A neutral interstitial H atom in Hf3S7TeZr in Pm (calculated in a cell of 24 atoms) was studied in HSE06+D3(BJ), where its electronic DOS in a window of about ±0.4 eV centered on the Fermi energy equals 0.190 states/eV per atom.
Nb14PtW in Cmmm was studied in GGA-PBEsol, where its electronic DOS in a window of about ±0.4 eV centered on the Fermi energy equals 1.004 states/eV per atom.
Within SCAN, AlGa2Ru12 in I4/m is found to have an electronic DOS in a window of about ±0.4 eV centered on the Fermi energy of 1.124 states/eV per atom.
Within mBEEF, W substituting for Mo in Mo2CrMn3 in R-3m (1 in 8) (remark: doubtful) is found to have an electronic DOS in a window of about ±0.4 eV centered on the Fermi energy of 0.972 states/eV per atom, a spin polarization around the Fermi energy of -13.38 %, a total spin moment per cell of 19.68 μB and a largest on-site spin moment of 2.472 μB.
Within HSE06, AsW in Cmcm is found to have an electronic DOS in a window of about ±0.4 eV centered on the Fermi energy of 0.403 states/eV per atom.
Within r2SCAN+SOC, IrV11 in C2/m is found to have an electronic DOS in a window of about ±0.4 eV centered on the Fermi energy of 1.208 states/eV per atom.
O-site F (2-fold site) in HgO6PdRh2 in Cmmm (1/18 substitution) was studied in GGA-PBEsol, where its electronic DOS in a window of about ±0.4 eV centered on the Fermi energy equals 0.586 states/eV per atom.
Within WC, In-site Pb (site 4 of 6) in Ag2Au5In6Sb2 in P1 (1/12 substitution) is found to have an electronic DOS in a window of about ±0.4 eV centered on the Fermi energy of 0.328 states/eV per atom.
Within LDA, Bi2CoTi4 in C2/c is found to have an electronic DOS in a window of about ±0.4 eV centered on the Fermi energy of 1.020 states/eV per atom.
Within HSE06, Li2CdCoN2 in Cm (remark: doubtful: a missing or small moment may come from starting with too little spin, or none) is found to have an electronic DOS in a window of about ±0.4 eV centered on the Fermi energy of 0.253 states/eV per atom.
Sn-site Al (site 4 of 4) in S6SeSn4Te in P3m1 (1/16 substitution) was studied in HSE06+D3(BJ), where its electronic DOS in a window of about ±0.4 eV centered on the Fermi energy equals 0.103 states/eV per atom.
Within WC, a neutral Si-site vacancy (site 1 of 3) in Ca2Cu4PSi3 in P4mm (calculated in a cell of 30 atoms) is found to have an electronic DOS in a window of about ±0.4 eV centered on the Fermi energy of 0.283 states/eV per atom.
Within r²SCAN, Ru-site Pd in CeRuSi3 in I4mm (1/5 substitution) is found to have an electronic DOS in a window of about ±0.4 eV centered on the Fermi energy of 1.429 states/eV per atom.
Ti-site Hf in TaTiW4 in Cmmm (1/6 substitution) was studied in rev-vdW-DF2, where its electronic DOS in a window of about ±0.4 eV centered on the Fermi energy equals 0.697 states/eV per atom.
Al-site Ga (6-fold site) in Al7CaCu2Y2 in R-3m (1/28 substitution) was studied in HSE06, where its electronic DOS in a window of about ±0.4 eV centered on the Fermi energy equals 0.314 states/eV per atom.
Within optPBE-vdW, S-site As (next to 1 Cu and 3 Ti) in CoCu2S8Ti3 in R-3m (1/16 substitution) is found to have an electronic DOS in a window of about ±0.4 eV centered on the Fermi energy of 0.450 states/eV per atom, a spin polarization around the Fermi energy of 9.73 %, a total spin moment per cell of 0.756 μB and a largest on-site spin moment of 0.383 μB.
AsCu3S2Se2 in C2 was studied in vdW-DF2, where its electronic DOS in a window of about ±0.4 eV centered on the Fermi energy equals 0.604 states/eV per atom.
BaGaInMg2 in I4mm was studied in r²SCAN, where its electronic DOS in a window of about ±0.4 eV centered on the Fermi energy equals 0.485 states/eV per atom.
Within vdW-DF-C09, S-site N (site 2 of 5) in Hf2S5TaTe in P1 (1/20 substitution) (remark: doubtful: the cells may differ in a second way, such as a distortion that only some of them made, so their differences needn't come from the stated change) is found to have an electronic DOS in a window of about ±0.4 eV centered on the Fermi energy of 0.230 states/eV per atom.
Within r²SCAN, MoSi2Ti2 in P4/mbm is found to have an electronic DOS in a window of about ±0.4 eV centered on the Fermi energy of 0.460 states/eV per atom.
Within HSEsol, a neutral Cu-site vacancy (site 1 of 3) in Cu3Pd4Pt in Pmma (calculated in a cell of 32 atoms) is found to have an electronic DOS in a window of about ±0.4 eV centered on the Fermi energy of 0.510 states/eV per atom.
Within r²SCAN, Ga-site Mn in CGaTi2 MAX phase in P6_3/mmc (1/8 substitution) is found to have an electronic DOS in a window of about ±0.4 eV centered on the Fermi energy of 0.427 states/eV per atom, a spin polarization around the Fermi energy of 4.43 %, a total spin moment per cell of 3.775 μB and a largest on-site spin moment of 4.169 μB.
Sb-site Bi in Au2In2SbSn in P-4m2 (1/4 substitution) was studied in LDA, where its electronic DOS in a window of about ±0.4 eV centered on the Fermi energy equals 0.413 states/eV per atom.
A neutral Pt-site vacancy in PtRu in P4/mmm (calculated in a cell of 32 atoms) was studied in r²SCAN, where its electronic DOS in a window of about ±0.4 eV centered on the Fermi energy equals 1.310 states/eV per atom.
Within r²SCAN, a neutral Al-site vacancy in AlHf4N2Zn in P-6m2 (calculated in a cell of 32 atoms) is found to have an electronic DOS in a window of about ±0.4 eV centered on the Fermi energy of 0.400 states/eV per atom.
Within GGA-PBEsol, Mn-site In in B2 MnNi in Pm-3m (1/16 substitution) is found to have an electronic DOS in a window of about ±0.4 eV centered on the Fermi energy of 0.798 states/eV per atom, a spin polarization around the Fermi energy of -38.89 %, a total spin moment per cell of 63.93 μB and a largest on-site spin moment of 3.452 μB.
Within r²SCAN, vanadium-site Mn in C2MoTa2V in P3m1 (1/4 substitution) (remark: doubtful: the average over energy may be far from the value at the Fermi level itself, and can even change the other way) is found to have an electronic DOS in a window of about ±0.4 eV centered on the Fermi energy of 0.448 states/eV per atom.
Within GGA-PBEsol, a neutral Co vacancy in CoNiCu2 in P3m1 (36-atom cell) is found to have an electronic DOS in a window of about ±0.4 eV centered on the Fermi energy of 0.849 states/eV per atom, a spin polarization around the Fermi energy of -55.49 %, a total spin moment per cell of 18.72 μB and a largest on-site spin moment of 1.719 μB.
Sr2Pt3AuGe4 in P-4m2 was studied in r2SCAN+SOC, where its electronic DOS in a window of about ±0.4 eV centered on the Fermi energy equals 0.412 states/eV per atom.
Within r²SCAN, Ag substituting for Cu in Sc4IrCu2Al in R-3m (1 in 8) is found to have an electronic DOS in a window of about ±0.4 eV centered on the Fermi energy of 0.570 states/eV per atom.
Within HSE06, VW in Pm-3m is found to have an electronic DOS in a window of about ±0.4 eV centered on the Fermi energy of 0.734 states/eV per atom.
A neutral interstitial O atom in CuRhTi in I4mm (calculated in a cell of 27 atoms) was studied in r²SCAN, where its electronic DOS in a window of about ±0.4 eV centered on the Fermi energy equals 0.536 states/eV per atom.